DFT results

* MgZrCu3 in Cmcm: r²SCAN Fermi-level DOS projected onto Zr 4d orbitals (per eV per Zr atom) 1.22, Fermi-level DOS projected onto Cu 3d orbitals (per eV per Cu atom) 0.092
* NiPd6Au2 in C2/m: r²SCAN Fermi-level DOS projected onto Ni 3d orbitals (per eV per Ni atom) 0.52, Fermi-level DOS projected onto Pd 4d orbitals (per eV per Pd atom) 0.80, Fermi-level DOS projected onto Au 5d orbitals (per eV per Au atom) 0.16
* La3Pt4Al2 in C2/m: r²SCAN Fermi-level DOS projected onto La 5d orbitals (per eV per La atom) 0.84, Fermi-level DOS projected onto La 4f orbitals (per eV per La atom) 0.087, Fermi-level DOS projected onto Pt 5d orbitals (per eV per Pt atom) 0.18, Fermi-level DOS projected onto Al 3p orbitals (per eV per Al atom) 0.53
* Ba11Sb10 in Immm: r²SCAN+rVV10 Fermi-level DOS projected onto Ba 5d orbitals (per eV per Ba atom) 0.023, Fermi-level DOS projected onto Sb 5s orbitals (per eV per Sb atom) 0.001, Fermi-level DOS projected onto Sb 5p orbitals (per eV per Sb atom) 0.029
* Mg3In4Sn2 in C2/c: r²SCAN Fermi-level DOS projected onto In 5s orbitals (per eV per In atom) 0.12, Fermi-level DOS projected onto In 5p orbitals (per eV per In atom) 0.35, Fermi-level DOS projected onto Sn 5s orbitals (per eV per Sn atom) 0.083, Fermi-level DOS projected onto Sn 5p orbitals (per eV per Sn atom) 0.43
* Na2PaTi2S6 in C2/m: r²SCAN Fermi-level DOS projected onto Pa 6d orbitals (per eV per Pa atom) 0.042, Fermi-level DOS projected onto Pa 5f orbitals (per eV per Pa atom) 0.52, Fermi-level DOS projected onto Ti 3d orbitals (per eV per Ti atom) 0.75, Fermi-level DOS projected onto S 3p orbitals (per eV per S atom) 0.042
* Sc2Zr2Ir3 in R-3m: r²SCAN Fermi-level DOS projected onto Sc 3d orbitals (per eV per Sc atom) 0.35, Fermi-level DOS projected onto Zr 4d orbitals (per eV per Zr atom) 0.40, Fermi-level DOS projected onto Ir 5d orbitals (per eV per Ir atom) 0.12
* Rb2Mn2US6 in C2/m: r²SCAN+rVV10 Fermi-level DOS projected onto Mn 3d orbitals (per eV per Mn atom) 0.24, Fermi-level DOS projected onto U 6d orbitals (per eV per U atom) 0.020, Fermi-level DOS projected onto U 5f orbitals (per eV per U atom) 0.15, Fermi-level DOS projected onto S 3p orbitals (per eV per S atom) 0.16
* Fe2Rh5Pt5 in C2/m: r²SCAN Fermi-level DOS projected onto Fe 3d orbitals (per eV per Fe atom) 0.38, Fermi-level DOS projected onto Rh 4d orbitals (per eV per Rh atom) 1.15, Fermi-level DOS projected onto Pt 5d orbitals (per eV per Pt atom) 0.65
* Sc2Zr3TaN6 in C2/m: r²SCAN Fermi-level DOS projected onto Sc 3d orbitals (per eV per Sc atom) 0.23, Fermi-level DOS projected onto Zr 4d orbitals (per eV per Zr atom) 0.46, Fermi-level DOS projected onto Ta 5d orbitals (per eV per Ta atom) 0.63, Fermi-level DOS projected onto N 2p orbitals (per eV per N atom) 0.096
* Ba2Ag4Sn3Sb in P-4m2: r²SCAN Fermi-level DOS projected onto Ba 5d orbitals (per eV per Ba atom) 0.52, Fermi-level DOS projected onto Ag 4d orbitals (per eV per Ag atom) 0.093, Fermi-level DOS projected onto Sn 5s orbitals (per eV per Sn atom) 0.043, Fermi-level DOS projected onto Sn 5p orbitals (per eV per Sn atom) 0.80, Fermi-level DOS projected onto Sb 5s orbitals (per eV per Sb atom) 0.099, Fermi-level DOS projected onto Sb 5p orbitals (per eV per Sb atom) 0.43
* Hf2NiZn in P4/mmm: r²SCAN Fermi-level DOS projected onto Hf 5d orbitals (per eV per Hf atom) 0.83, Fermi-level DOS projected onto Ni 3d orbitals (per eV per Ni atom) 0.62, Fermi-level DOS projected onto Zn 3d orbitals (per eV per Zn atom) 0.011
* Hf3TiN in C2/m: r²SCAN Fermi-level DOS projected onto Hf 5d orbitals (per eV per Hf atom) 0.98, Fermi-level DOS projected onto Ti 3d orbitals (per eV per Ti atom) 1.30, Fermi-level DOS projected onto N 2p orbitals (per eV per N atom) 0.059
* LaTe2 (lanthanum ditelluride) in Pma2: r²SCAN+rVV10 Fermi-level DOS projected onto La 5d orbitals (per eV per La atom) 0.084, Fermi-level DOS projected onto La 4f orbitals (per eV per La atom) 0.021, Fermi-level DOS projected onto Te 5s orbitals (per eV per Te atom) 0.005, Fermi-level DOS projected onto Te 5p orbitals (per eV per Te atom) 0.075
* Cr2MnFe in Pmmm: r²SCAN Fermi-level DOS projected onto Cr 3d orbitals (per eV per Cr atom) 0.46, Fermi-level DOS projected onto Mn 3d orbitals (per eV per Mn atom) 0.21, Fermi-level DOS projected onto Fe 3d orbitals (per eV per Fe atom) 1.14
* NbVNi in Imma: r²SCAN Fermi-level DOS projected onto Nb 4d orbitals (per eV per Nb atom) 1.09, Fermi-level DOS projected onto V 3d orbitals (per eV per V atom) 1.28, Fermi-level DOS projected onto Ni 3d orbitals (per eV per Ni atom) 0.70